| formula | symmetry | case | functional | remark | result | lab value |
|---|---|---|---|---|---|---|
| RhCo(001) slab | I41/amd, #141 | 12.9 Å film | DFT (PBEsol) | - | net moment 0.98 μB/atom | - |
| Au5BiS4 | P-1, #2 | - | DFT (PBEsol) | - | energy of formation -0.04 eV/atom | - |
| Mn4Rh4CoIr3Si4 | P-43m | - | r2SCAN meta-GGA | - | density 11.00 g/cm³; mean distance to the nearest neighbour 2.537 Å; lattice constant a 5.927 Å; mean distance from Co to its 8 nearest neighbours 2.521 Å; mean distance from Ir to its 8 nearest neighbours 2.582 Å | - |
| Nb3WSi2C6 | P3m1, #156 | molybdenum at the niobium position (site 1 of 3), 1 in 9 | DFT (PBEsol) | doubtful: the average over energy may be far from the value at the Fermi level itself, and can even change the other way | density of states within about 0.4 eV of the Fermi level 0.470 states/eV per atom | - |
| Mn5Si3-type Ti5Si3 | - | rhenium at the silicon position, 1 in 12 | HSE12 | - | density of states within about 0.4 eV of the Fermi level 0.403 states/eV per atom | - |
| Hf2TiInC | P2/m, #10 | scandium at the hafnium position, 1 in 12 | HSEsol | - | density of states within about 0.4 eV of the Fermi level 0.470 states/eV per atom | - |
| Ti2Pt2Cu2InAl | P-4m2, #115 | neutral vacant copper site, 32-atom cell, from the pure elements | HSE06 hybrid DFT | doubtful: it includes the strain energy of another functional's geometry | defect formation energy 0.28 eV | - |
| InGa2P2Sb(100) slab | Imm2, #44 | 8.1 Å film | HLE16 | - | electron affinity 4.65 eV | - |
| CaOBr | C2/m, #12 | 2D sheet, 2 layers | r2SCAN+D3(BJ) | - | electron affinity 4.38 eV | - |
| CsCl2 | I4/mmm | Ba substituting for Cs, 1 in 10 | HSE06 hybrid DFT | - | lattice constant a 4.754 Å; lattice constant c 22.01 Å; change in volume per atom -3.358 % | - |
| La2OSe2(100) slab | Cmc21, #36 | 8.3 Å film | HISS+SOC | - | theoretical band gap 2.95 eV | - |
| Hf4NbN5 | I4/m, #87 | - | SevenNet-l3i5 (machine-learned potential) | - | volume 11.5 Å³/atom | - |
| TiNbVIr(110) slab | F-43m, #216 | 6.5 Å film | DFT-LDA | doubtful: it includes the strain energy of another functional's geometry | surface energy 3.08 J/m2 | - |
| MgZn3SeTe3 | Cm | - | HSE06 hybrid DFT | - | volume 28.6 Å³/atom | - |
| ScCo4Sn2Ge4(001) slab | I-42m, #121 | 8.3 Å film | r2SCAN meta-GGA | - | surface energy 1.34 J/m2 | - |
| Cd4ZnS4Te | I-4m2, #119 | - | DFT (PBEsol) | - | bulk modulus 59 GPa | - |
| Sr2ZnWO6 | I4/m, #87 | scandium at the strontium position, 1 in 6 | HISS | - | theoretical gap between filled and empty levels 0.000 eV; net spin moment of the cell 1 μB; largest spin moment on one atom 0.240 μB | - |
| Li2SrAsH(100) slab | Cmcm, #63 | 8.4 Å film | DFT (PBEsol) | - | theoretical smallest direct gap 1.483 eV | - |
| HfTi4C5 | C2/m | (110) surface, 8.8 Å film | r2SCAN meta-GGA | - | mean distance to the nearest neighbour 2.048 Å; distance between the film's outermost nuclei 7.985 Å; shortest distance between two atoms 1.882 Å | - |
| CsHSe | R3m | (11-20) surface, 16.8 Å film | HSE06 hybrid DFT | - | theoretical smallest direct gap 3.692 eV | - |
| RhPt2Pd8 | C2/m, #12 | - | r2SCAN meta-GGA | - | density of states within about 0.4 eV of the Fermi level 1.617 states/eV per atom | - |
| AgHg2AlSe4 | I-42m | - | HSE06 hybrid DFT | - | theoretical smallest direct gap 0.943 eV | - |
| Co2Cu5(001) slab | C2/m, #12 | 7.6 Å film | DFT (PBEsol) | - | density of states within about 0.2 eV of the Fermi level 1.139 states/eV per atom; spin polarisation near the Fermi level -68.93 %; largest spin moment on one atom 1.767 μB | - |
| Sc3SiC | Pm-3m, #221 | indium at the silicon position, 25% In | DFT-LDA | - | density of states within about 0.4 eV of the Fermi level 0.375 states/eV per atom | - |
| ZrNb2MoS8 | P3m1, #156 | tantalum at the niobium position (site 1 of 2), 1 in 6 | HSE06 hybrid DFT | - | density of states within about 0.4 eV of the Fermi level 0.192 states/eV per atom; spin polarisation near the Fermi level -45.80 %; largest spin moment on one atom 0.653 μB | - |
| Co4Pd(11-20) slab | R-3m, #166 | 8.9 Å film | r2SCAN meta-GGA | - | density of states within about 0.2 eV of the Fermi level 0.800 states/eV per atom; spin polarisation near the Fermi level -66.44 %; largest spin moment on one atom 2.143 μB | - |
| NbPd3Zn2 | P4/mmm | (110) surface, 8.0 Å film | PET-OMAD-S (machine-learned potential) | - | surface energy 1.78 J/m2 | - |
| Sc5SbBi4 | Immm | neutral Cu interstitial, 30-atom cell, from the pure elements | HSE06 hybrid DFT | doubtful: it includes the strain energy of another functional's geometry | defect formation energy 0.46 eV | - |
| Ta8Rh2GaSn | P422, #89 | - | HSE06 hybrid DFT | - | energy of formation -0.23 eV/atom | - |
| Zn3Ga2Ge3N8 | Cmm2 | Pb substituting for Ga (site 1 of 2), 1 in 4 | r2SCAN+SOC | doubtful: it includes the strain energy of another functional's geometry | substitution energy 4.00 eV | - |
| MgNiIn(010) slab | Pnma, #62 | 4.3 Å film | DFT (PBEsol) | - | surface energy 0.99 J/m2 | - |
| zinc-blende InAs | F-43m | Si substituting for As, 1 in 16 | mBJ | - | theoretical widest gap near the Fermi level 0.570 eV; theoretical gap between filled and empty levels 0.000 eV | undoped InAs (sphalerite, F-43m): band gap = 0.36 eV (at Γ) |